Calculated properties

PBEsol + Landauer transport predicts that Ta solute at the (11-21)[1-100] STGB in hcp Ru (occupying Ru lattice sites, 1.19 solutes per nm²) (remark: the same calculation in r2SCAN missed its lab check on pure metals' clean boundaries; may not be converged) has an impurity-induced excess boundary resistance (resistance × area) of 0.060 fΩ m², an area-specific resistance of 0.457 fΩ m², a 1 − T̄ (T̄ = mean electron transmission probability) of 41.6 % and a Landauer conductance per unit area of 0.9105 ×10¹⁵ S/m². r2SCAN + Landauer transport gives grain-boundary Cl in bcc Mo (Σ5 (001) twist) (at interstitial sites, 1.01 atoms nm⁻² of solute) (remark: this method missed its lab check on pure metals' clean boundaries; may not be converged) an impurity-induced excess boundary resistance (resistance × area) of 0.080 fΩ m², an area-specific resistance of 1.20 fΩ m², a 1 − T̄ (T̄ = mean electron transmission probability) of 59.7 % and a Landauer conductance per unit area of 0.4977 ×10¹⁵ S/m². LAK + Landauer transport gives fcc Cu bicrystal with an asymmetric 52.2° Σ75 boundary (3 -4 0)∥(2 -11 10) and interstitial O at the boundary (rank 69 among 96 sites, lowest MLIP energy first, solute density 1.04 nm⁻²) (remark: the same calculation in r2SCAN missed its lab check on pure metals' clean boundaries; it moved off that site as it relaxed) an impurity-induced excess boundary resistance (resistance × area) of 0.145 fΩ m², an area-specific resistance of 0.347 fΩ m², a 1 − T̄ (T̄ = mean electron transmission probability) of 28.8 % and a Landauer conductance per unit area of 0.8302 ×10¹⁵ S/m².